{"formula": "gaseous Ru(O2CH)2⁻", "case": "doublet, anion of: bis(formato)ruthenium", "xc": "r²SCAN-D4//ωB97X-D3(BJ)", "remark": "a ground state's spin is unsure", "electronic energy of the quartet relative to the doublet [eV]": 0.05}
{"formula": "gaseous IrOCl3⁻", "case": "doublet, anion of: trichlorooxoiridium", "xc": "B2GP-PLYP-D3(BJ)//ωB97X-D3(BJ)", "remark": "a ground state's spin is unsure; spin-contaminated", "electronic energy of the quartet relative to the doublet [eV]": 0.32}
{"formula": "gaseous MoCp(NH2)⁻", "case": "doublet, anion of: amido(cyclopentadienyl)molybdenum", "xc": "B2GP-PLYP-D3(BJ)//ωB97X-D3(BJ)", "remark": "spin-contaminated; an electronic state is unsure", "electronic energy of the quartet relative to the doublet [eV]": 0.06}
{"formula": "gaseous TaEtCl", "case": "name: chloro(ethyl)tantalum", "xc": "r²SCAN-D4//ωB97X-D3(BJ)", "remark": "a ground state's spin is unsure", "electronic energy of the quartet relative to the doublet [eV]": 0.01}
{"formula": "gaseous Ni(O2CH)2⁺", "case": "doublet, cation of: bis(formato)nickel", "xc": "PBE0-D3(BJ)//ωB97X-D3(BJ)", "electronic energy of the quartet relative to the doublet [eV]": 0.73}
{"formula": "gaseous RhCl2(OH)⁺", "case": "doublet, cation of: dichloro(hydroxo)rhodium", "xc": "PBE0-D3(BJ)//ωB97X-D3(BJ)", "electronic energy of the quartet relative to the doublet [eV]": 0.10}
{"formula": "gaseous IrCl(NH2)", "case": "name: amidochloroiridium", "xc": "ωB97M-V//ωB97X-D3(BJ)", "remark": "a ground state's spin is unsure", "electronic energy of the quartet relative to the doublet [eV]": 0.01}
{"formula": "gaseous RuO3⁻", "case": "doublet, anion of: ruthenium trioxide", "xc": "ωB97M-V//ωB97X-D3(BJ)", "electronic energy of the quartet relative to the doublet [eV]": 0.43}